Calculated properties

compound & case & method & remark & result \\
\hline
reaction Ru(dmpd)2(g) + 14 (CH3)2NNH2(g) → Ru(s) + 14 CH3NCH2(g) + 14 HCN(g) + 25 H2(g) & dmpd: 2,4-dimethylpentadienyl & CCSD(T) with measured sublimation enthalpies & - & reaction enthalpy at 298 K 17.26 eV \\
Lu-doped rocksalt GaN with 25% of the cation sites substituted & fully relaxed, single Ga$_{36}$Lu$_{12}$N$_{48}$ SQS & r²SCAN+rVV10 & - & mean Bader charge of Ga 1.68 e; mean Bader charge of Lu 1.99 e; mean Bader charge of N -1.76 e \\
gas-phase dissociative ionization e⁻ + Ga(acac) → Ga + acac⁺ (rearranged) + 2 e⁻ & acac: acetylacetonato & B2GP-PLYP-D3(BJ)//ωB97X-D3(BJ) & not checked against measurements & thermochemical threshold energy at 0 K 12.80 eV \\
a 4-atom Pd cluster on bare GaN(10-10) & unreacted with the surface & rev-vdW-DF2 & the same calculation in r2SCAN+rVV10 missed its lab check & energy of the heaped or upright form less the flat-lying form 0.25 eV \\
CHC(CH)NCH* → CHCCH* + HCN* on Si-terminated CoSi$_2$(111) & - & harmonic transition-state theory on RPBE//rev-vdW-DF2 & - & log10 of the forward rate constant in s⁻¹ (200 °C) 2.3; log10 of the forward rate constant in s⁻¹ (300 °C) 4.2; log10 of the forward rate constant in s⁻¹ (400 °C) 5.6; log10 of the backward rate constant in s⁻¹ (300 °C, per site at unit coverages) 4.6 \\
α-quartz SiO2(0001) with 9.7 geminal silanols per nm² & etch step (*O)2SiF2 + HF(g) + H2O(g) → (*O)SiF3 + *OH + H2O(g) (HF breaking the Si-O back bond, with H2O as the proton's relay), 1.44 nm² cell & RPBE//r²SCAN+rVV10 & r2SCAN+rVV10 missed its lab check on barriers; a higher saddle may lie on the way; a lower path may exist; the saddle covers only a later part of the step; the saddle covers only part of the step & reverse barrier (from the adsorbed products) 0.69 eV \\
(0001)-oriented β-Si$_3$N$_4$ covered by NH$_2$ and NH species at respective areal densities of 6.0 and 6.0 per nm² & etch step (*N)2(*NH)SnF + HF(g) → (*N)2SnF2···*NH2 (HF adding across the Sn-N back bond (to *NH); Sn in place of the reacting Si atom), 1.50 nm² surface cell & HSE06-D3(BJ)//r²SCAN+rVV10 with a ωB97M-V cluster correction & not checked against measurements & adsorption energy before reaction (negative if bound) -0.74 eV; reaction energy (from the separated reactants to the product) -1.13 eV \\
reaction AlH(Me-amd)* → Al(Me-amd)* + H* on Al/Ni-terminated NiAl(110) & Me-amd: N,N'-dimethylacetamidinate & harmonic transition-state theory on RPBE//rev-vdW-DF2 & - & log10 of the forward rate constant in s⁻¹ (200 °C) 12.2; log10 of the forward rate constant in s⁻¹ (300 °C) 12.4; log10 of the forward rate constant in s⁻¹ (400 °C) 12.5; log10 of the backward rate constant in s⁻¹ (300 °C, per site at unit coverages) 11.4 \\
gas-phase reaction Si(OCH3)3(CH2CH2CH3) + SiF(OSiH3)3 → SiF(OCH3)2(CH2CH2CH3) + Si(OCH3)(OSiH3)3 & second reactant: a molecular model of a fluoride; surface modeled: silica & ωB97X-D3(BJ) & - & reaction entropy at 298 K and 1 bar 21.1 J/(mol K); zero-point contribution to the reaction enthalpy -0.9 kJ/mol \\
clean RuAl(110) surface & C atom (in C8H12Pt; bonded to H and 2 C, and to Ru of the surface; C-C 1.46 to 1.47 Å, C-surface Ru 2.16 Å) of reacted Pt(MeCp)Me3 (split into C8H12Pt (on Al and Ru), CH3 (on Al and Ru) and H (on Ru)), adsorbed at an areal density of 1.00/nm² & PBEsol ΔSCF on r²SCAN+rVV10 geometries & its lab check passed, but had no case like this; other products may be lower & core-level C 1s binding energy (from the Fermi level, calibrated to one measured line) 284.55 eV \\
perovskite SrTiO$_3$ with 1 Sc and 1 Nb both substituting for Ti per 8 formula units & minimum-energy configuration among those sampled, fully optimized, P1 symmetry, a ≤ b ≤ c in pseudocubic notation & PBEsol on r²SCAN+rVV10 geometries & not checked against measurements; functionals give different space groups & mean Born effective charge of Nb along a 6.95 e; mean Born effective charge of Nb along b 8.10 e; mean Born effective charge of Nb along c 8.11 e; mean Born effective charge of Sc along a 4.99 e; mean Born effective charge of Sc along b 5.14 e; mean Born effective charge of Sc along c 5.14 e \\
otherwise bare Ge(001)-(2×1) & reaction H* + Cl* → HCl(g) (recombinative desorption) at neighbouring atoms of two dimers in one row (Ge-H and Sn-Cl), 2.56 nm² surface cell & r²SCAN+rVV10 & the saddle may be that of another motion & H-Cl distance at the transition state (a bond that the reaction forms) 1.29 Å; Ge-H distance at the transition state (a bond that the reaction breaks) 3.73 Å; Sn-Cl distance at the transition state (a bond that the reaction breaks) 3.02 Å; lower bound on the transition state's imaginary frequency 163 cm-1 \\